Computed values

gaseous Mn(O2CH)2⁻, septet, anion of: bis(formato)manganese
functional: ωB97M-V//ωB97X-D3(BJ)
remark: a ground state's spin is unsure
electronic energy of the quintet relative to the septet: -0.17 eV

gaseous Mo(EtCp)⁻, septet, anion of: (ethylcyclopentadienyl)molybdenum
functional: ωB97M-V//ωB97X-D3(BJ)
remark: the quintet is spin-contaminated, so the true gap may differ much
electronic energy of the quintet relative to the septet: 0.43 eV

gaseous MnS⁻, septet, anion of: manganese monosulfide
functional: ωB97M-V//ωB97X-D3(BJ)
remark: the quintet is spin-contaminated, so the true gap may differ much; a ground state's spin is unsure
electronic energy of the quintet relative to the septet: 0.02 eV

gaseous MnCpF⁻, septet, anion of: (cyclopentadienyl)fluoromanganese
functional: PBE0-D3(BJ)//ωB97X-D3(BJ)
remark: a ground state's spin is unsure; the ion may have a lower form
electronic energy of the quintet relative to the septet: 0.02 eV

gaseous Mo(Me-amd)⁻, septet, anion of: (N,N'-dimethylacetamidinato)molybdenum
functional: PBE0-D3(BJ)//ωB97X-D3(BJ)
remark: a ground state's spin is unsure
electronic energy of the quintet relative to the septet: 0.27 eV